GGA-PBEsol predicts that tetragonal CsNaBr2 [#129] (+1.5% (001) biaxial strain) (remark: doubtful) has a hole mass (harmonic mean over directions) of 1.334 m_e.
rVV10 gives monoclinic C2H4N2S2 [#14] (pressure: 3 GPa) (remark: doubtful) a hole mass (harmonic mean over directions) of 2.200 m_e.
MS-PBEl predicts that C24H18NPS [P-1] (at 2 GPa) has a hole mass (harmonic mean over directions) of 3.925 m_e.
GGA-PBEsol predicts that monoclinic ZrO2 [#14] (+1.5% shear, axes [010] and [100]) (remark: doubtful) has a hole mass (harmonic mean over directions) of 2.747 m_e.
GGA-PBEsol predicts that Sc4N2Se3 [C2/m] (remark: doubtful) has a hole mass (harmonic mean over directions) of 0.669 m_e.
rVV10 predicts that monoclinic C10H6B2F4N4 [#12] (pressure: 4 GPa) (remark: doubtful) has a hole mass (harmonic mean over directions) of 4.236 m_e.
DFT-LDA gives orthorhombic Sc3Ga2Al3P8 [#35] (-0.8% (001) biaxial strain) (remark: doubtful) a hole mass (harmonic mean over directions) of 1.173 m_e.
GGA-PBEsol predicts that monoclinic CsTaBr6 [#12] has a hole mass (harmonic mean over directions) of 1.153 m_e, a shear modulus (Hill average) of 2.80 GPa, a Young's modulus (Hill average) of 7.46 GPa, a Poisson's ratio (Hill average) of 0.332 and a longitudinal speed of sound in a polycrystal of 1.586 km/s.
GGA-PBEsol predicts that monoclinic La4PdO7 [#12] (uniaxially strained by -3% along [100]) (remark: doubtful: the gap is so narrow that the bands may be inverted) has a hole mass (harmonic mean over directions) of 1.945 m_e.
LDA (VWN) gives rhombohedral Na2Li2CaBi2 [#166] a hole mass (harmonic mean over directions) of 0.103 m_e.
vdW-DF3-opt1 gives cubic YOH [#216] a hole mass (harmonic mean over directions) of 1.743 m_e.
MGGAC gives RbKPb2Bi2 [P3m1] a hole mass (harmonic mean over directions) of 0.292 m_e.
rSCAN gives tetragonal Al2SSe2 [#109] (-3.6% [110] uniaxial strain, lateral dimensions fixed) a hole mass (harmonic mean over directions) of 0.620 m_e.
HSE gives cubic CaTiPb2O6 [#216] (lattice parameters set to SrTiPb2O6 values) (remark: doubtful) a hole mass (harmonic mean over directions) of 1.328 m_e.
r²SCAN predicts that orthorhombic Sr2TaNO3 [#71] (pressure: 2 GPa) (remark: doubtful) has a hole mass (harmonic mean over directions) of 0.357 m_e.
In the lab, unstrained ZnSiP2 (I-42d) shows a hole mass of 0.4 m_e. GGA-PBEsol gives chalcopyrite ZnSiP2 ((110) biaxial strain, ε∥ = -2.4%, ε⊥ = 0) a hole mass (harmonic mean over directions) of 0.269 m_e, an energy relative to the unstrained cell of 16.07 meV/atom and a mean in-plane stress, positive in tension of -6.019 GPa.
GGA-PBEsol predicts that rhombohedral Bi6TeO12 [#148] has a hole mass (harmonic mean over directions) of 1.341 m_e, a shear modulus (Hill average) of 29.57 GPa, a Young's modulus (Hill average) of 80.94 GPa, an elastic constant C11 of 135.0 GPa and an elastic constant C12 of 78.62 GPa.
DFT-LDA predicts that triclinic Sc2Si4O11 [#2] (uniaxially strained by -1.6% along [100]) (remark: doubtful) has a hole mass (harmonic mean over directions) of 5.927 m_e.
r²SCAN predicts that tetragonal Fr2AsOF5 [#107] (pressure: 4.5 GPa) (remark: doubtful) has a hole mass (harmonic mean over directions) of 1.820 m_e.
r²SCAN gives trigonal Ba3NiNb2O9 [#164] (uniaxially strained by -1.5% along [11-20]) (remark: doubtful) a hole mass (harmonic mean over directions) of 3.340 m_e.
HLE17 predicts that SrPb2SnTe3S [Pm] (+2% uniaxial strain along [100]) (remark: doubtful) has a hole mass (harmonic mean over directions) of 0.226 m_e.
r2SCAN+rVV10 gives Sn3PtS3Se5 [P3m1] a hole mass (harmonic mean over directions) of 1.158 m_e.
rVV10 predicts that triclinic C10H6S2 [#2] (pressure: 1 GPa) (remark: doubtful) has a hole mass (harmonic mean over directions) of 2.703 m_e.
r2SCAN+D3(BJ) gives S [P3221] (+4.5% biaxial strain in the (11-20) plane, other dimensions held) a hole mass (harmonic mean over directions) of 1.341 m_e, an energy relative to the unstrained cell of 23.57 meV/atom and a mean in-plane stress, positive in tension of 3.370 GPa.